First-principles data

L12 ScRh3, r2SCAN structure
functional: r2SCAN with spin–orbit coupling
mean Fermi velocity: 5.10 ×10⁵ m/s

non-crystalline Al2O3 carrying 7.2 OH per nm² of surface, surface Al atom (bonded to 4 O, and to O of the adsorbate; 2.4 Å below the adsorbate-free surface's top heavy atom) beside reacted CO2 (turned into CHO3 (with OH from the slab, on Al)), coverage 0.90 per nm²
functional: PBEsol ΔSCF on r2SCAN+rVV10 geometries
remark: one small patch, and a learned potential made the glass; the surface is metastable, as it has a lower form; its calibration, in a metal, may not carry over; other products may be lower
core-level Al 2p3/2 binding energy (from the vacuum level of the adsorbate-free surface, calibrated to one measured line): 80.00 eV

clean Si0.75Ge0.25(001)-2×1, strained to the lattice of Si (−1.0%), reaction P (adatom) + Si (top layer) → P (top layer) + Si (adatom) (an adatom's exchange into the top layer), 2.36 nm² cell
functional: transition-state theory on rev-vdW-DF2//r2SCAN+rVV10
remark: not checked against measurements; one random arrangement of the alloy
log10 of the rate constant of crossing the barrier in s⁻¹ (400 °C): 6.5
log10 of the rate constant of crossing the barrier in s⁻¹ (600 °C): 8.1
log10 of the rate constant of crossing the barrier in s⁻¹ (800 °C): 9.1
log10 of the rate constant of crossing the barrier in s⁻¹ (1000 °C): 9.8

oxidative addition Ru(tmm)(CO)2(g) + CH3OH(g) → RuH(CH3O)(tmm)(CO)2(g), tmm: trimethylenemethane
functional: PW6B95-D3(BJ)//ωB97X-D3(BJ)
remark: the same calculation in ωB97M-V missed its lab check on activation energies
activation enthalpy at 298 K (from separated reactants, singlet path): 99.9 kJ/mol

O vacancy at the 180° domain boundary on the (010) plane in polar Pca2₁ HfO2, with the tetragonal pattern reversed and the polar layers in register, which is locally Pbca, at +1% biaxial strain across the polar axis, charge +2, defect at (0.25, 0.25, 0.25) of the non-polar parent's cell, 4-fold O site, one defect per 53 Å² of wall
functional: PBEsol on r2SCAN+rVV10 geometries
remark: not checked against measurements; uncorrected for its images' field, which can attract the wall
binding energy to the wall (positive if they attract): 0.000 eV
size of its energy difference between the two domains: 0.000 eV

cubic BN, In_B defect, neutral
functional: PBEsol (partly with r2SCAN force constants) + T-matrix and Boltzmann transport
remark: the same calculation in r2SCAN missed its lab check; from a small supercell, whose images affect the defect strongly
threshold defect concentration (lowering the lattice thermal conductivity at 300 K by 10%): 2.6e+18 cm⁻³
threshold defect concentration (lowering the lattice thermal conductivity at 300 K by 50%): 4.8e+19 cm⁻³

wurtzite GaN in P63mc, #186, V_Ga–F_N center, net spin 2 μB at charge +1 and 1 μB at charge 0
functional: r2SCAN
remark: the spin is unsure; from an extrapolated curve; such barriers missed their lab check, and real ones can be far lower
classical capture barrier from the configuration-coordinate curves (electron capture at charge +1): 1.52 eV

gas-phase reaction Pd(acac)2 → Pd(acac) + acac, acac: acetylacetonato
functional: PBE0-D3(BJ)
Pd-O distance to the leaving ligand in the reactant: 1.977 Å
total Wiberg-Mayer bond order to the leaving ligand: 0.80
Bader charge on the leaving ligand in the reactant: -0.50 e
electronic dissociation energy to unrelaxed fragments: 419 kJ/mol